Calculated properties

At the HSE06@PBE level, the (11-20) surface of akimotoite (MgSiO3) in R-3 (9.6 Å film) shows an E_vac − E_CBM of 2.78 eV.